DFT results

## bare Si(100) slab with p(2×2) dimer buckling, Cl atom (bonded to Zr, and to Si of the surface; one of 2 alike) of intact adsorbed ZrCl4, at a coverage of 0.85/nm²
r²SCAN+rVV10 results
remark: partly dissociated, with a bond stretched by over 18%; at best metastable, as a reacted form is lower
Cl–Zr bond length: 2.76 angstrom
d(Cl–Si_surf): 2.18 angstrom
z coordinate relative to the highest non-hydrogen atom of the slab without adsorbate: 1.7 angstrom

## dried a-SiO2 slab with a free OH coverage of 1.4 nm⁻² and strained Si exposed at the surface, Cl atom (bonded to Zr; one of 4 alike) of intact adsorbed ZrCl4, at a coverage of 0.69/nm²
r²SCAN+rVV10 results
remark: one small patch, and a learned potential made the glass; the surface is metastable, as it has a lower form; at best metastable, as a reacted form is lower
Cl–Zr bond length: 2.39 angstrom
z coordinate relative to the highest non-hydrogen atom of the slab without adsorbate: 0.8 angstrom